1. Sc3C2 in P-3m1: PET-MAD-S 1.6 (machine-learned potential) (remark: doubtful: it relaxed to a cell whose proportions differ from the given one's by over 8%; without LO-TO splitting) highest phonon wavenumber at q = 0 (without LO–TO splitting) 522 cm-1
2. Ta2W2Nb in I4mm: HSE06 hybrid DFT (remark: without LO-TO splitting) highest phonon wavenumber at q = 0 (without LO–TO splitting) 226 cm-1
3. ordered Sn0.25Ge0.75C2 in P3m1: DFT (PBEsol) (remark: without LO-TO splitting) highest phonon wavenumber at q = 0 (without LO–TO splitting) 1170 cm-1
4. hcp elemental iron in P6_3/mmc: HSE06 hybrid DFT (remark: without LO-TO splitting) highest phonon wavenumber at q = 0 (without LO–TO splitting) 343 cm-1
5. NaInSiO4 in I-4: SevenNet-l3i5+D3(BJ) (machine-learned potential) (remark: without LO-TO splitting) highest phonon wavenumber at q = 0 (without LO–TO splitting) 860 cm-1
6. PbSi4C4Sn in P3m1: r2SCAN meta-GGA (remark: without LO-TO splitting) highest phonon wavenumber at q = 0 (without LO–TO splitting) 884 cm-1
7. Ti2PtAl3 in P3m1: DFT (PBEsol) (remark: without LO-TO splitting) highest phonon wavenumber at q = 0 (without LO–TO splitting) 356 cm-1
8. Na2LiRhH6 in P-3m1, +1.6% biaxial strain in the (0001) plane: r2SCAN meta-GGA (remark: without LO-TO splitting) highest phonon wavenumber at q = 0 (without LO–TO splitting) 1913 cm-1
9. In2GaAl2N5 in R3m: r2SCAN meta-GGA (remark: without LO-TO splitting) highest phonon wavenumber at q = 0 (without LO–TO splitting) 836 cm-1
10. TiPd3Si8 in Pm-3m: SevenNet-0 (machine-learned potential) (remark: without LO-TO splitting) highest phonon wavenumber at q = 0 (without LO–TO splitting) 246 cm-1
11. AuAlSSe in Pm: rVV10 (remark: without LO-TO splitting) highest phonon wavenumber at q = 0 (without LO–TO splitting) 451 cm-1
12. AlNb4 in C2/m: HSEsol (remark: without LO-TO splitting) highest phonon wavenumber at q = 0 (without LO–TO splitting) 288 cm-1
13. KAlSbH in R3m: PET-MAD-S 1.6 (machine-learned potential) (remark: without LO-TO splitting) highest phonon wavenumber at q = 0 (without LO–TO splitting) 1596 cm-1
14. Ba4AsI5 in C2/m, on the lattice of Pb4AsI5: PET-OMat-S (machine-learned potential) (remark: without LO-TO splitting) highest phonon wavenumber at q = 0 (without LO–TO splitting) 156 cm-1
15. TiNbAlC in P63mc: PET-OMAD-S (machine-learned potential) (remark: without LO-TO splitting) highest phonon wavenumber at q = 0 (without LO–TO splitting) 661 cm-1
16. ordered In0.8Al0.2As0.8Sb0.2 in R3m, +1.5% shear strain between [1-100] and [11-20]: PET-MAD-S 1.6+D3(BJ) (machine-learned potential) (remark: without LO-TO splitting) highest phonon wavenumber at q = 0 (without LO–TO splitting) 360 cm-1
17. Ga4C3 in R-3m, +1.6% biaxial strain in the (0001) plane, other dimensions held: r2SCAN meta-GGA (remark: without LO-TO splitting) highest phonon wavenumber at q = 0 (without LO–TO splitting) 675 cm-1
18. Ba2ZnNAs in P2_1/m: PET-OMat-S (machine-learned potential) (remark: without LO-TO splitting) highest phonon wavenumber at q = 0 (without LO–TO splitting) 528 cm-1
19. NbCr3 in Immm, on the lattice of VCr3: r2SCAN meta-GGA (remark: without LO-TO splitting) highest phonon wavenumber at q = 0 (without LO–TO splitting) 395 cm-1
20. Y2C3N6 in C2/m, -3% biaxial strain in the (001) plane: HISS (remark: without LO-TO splitting) highest phonon wavenumber at q = 0 (without LO–TO splitting) 2195 cm-1
21. Sc2ZrN2 in Immm: DFT (PBEsol) (remark: without LO-TO splitting) highest phonon wavenumber at q = 0 (without LO–TO splitting) 527 cm-1
22. Li3InAl2Se6 in I-4: DFT (PBEsol) (remark: without LO-TO splitting) highest phonon wavenumber at q = 0 (without LO–TO splitting) 395 cm-1
23. Zr2SnPtS8 in P3m1: r2SCAN+rVV10 (remark: without LO-TO splitting) highest phonon wavenumber at q = 0 (without LO–TO splitting) 365 cm-1
24. NbRuPdCu in Pmmm: DFT (PBEsol) (remark: without LO-TO splitting) highest phonon wavenumber at q = 0 (without LO–TO splitting) 232 cm-1